Calculated properties

Task: estimate the r2SCAN+rVV10 result for monoclinic CdSbI (P2₁/m).
Answer: bulk over shear modulus 1.48, longitudinal sound speed 2.22 km/s, transverse sound speed 1.33 km/s, mean sound speed 1.47 km/s, Debye temperature 130 K and minimum lattice thermal conductivity 0.24 W/(m K)

Task: estimate the r2SCAN+rVV10 result for monoclinic YCI (C2/m) (remark: metallic, and in good metals electrons carry most of the heat).
Answer: bulk over shear modulus 1.89, longitudinal sound speed 3.23 km/s, transverse sound speed 1.80 km/s, mean sound speed 2.00 km/s, Debye temperature 205 K and minimum lattice thermal conductivity 0.45 W/(m K)

Q: What does r²SCAN give for rhombohedral BiGaO₃ (R3c)?
A: The bulk over shear modulus is 2.98, the longitudinal sound speed is 4.35 km/s, the transverse sound speed is 2.09 km/s, the mean sound speed is 2.35 km/s, the Debye temperature is 305 K and the minimum lattice thermal conductivity is 0.90 W/(m K).

Task: estimate the r²SCAN result for double perovskite barium lutetium tantalate.
Answer: bulk over shear modulus 1.62, longitudinal sound speed 5.91 km/s, transverse sound speed 3.44 km/s, mean sound speed 3.81 km/s, Debye temperature 463 K and minimum lattice thermal conductivity 1.2 W/(m K)